Compound & System & Functional & Remark & Lasting change in total energy on going from the undisturbed target and free incident particle to the relaxed target plus any departed particles at rest [eV] \\
\hline
bare Si(100) p(2x2) slab with tilted dimers & one impact of a neutral 25 eV Ar atom, incident along the normal, on a line that passes 1.31 Å from Si 0.7 Å below the top and 0.90 Å from Si 1.4 Å below the top, slab at 0 K & r²SCAN & not checked against measurements; one trajectory, not a mean & 1.35 \\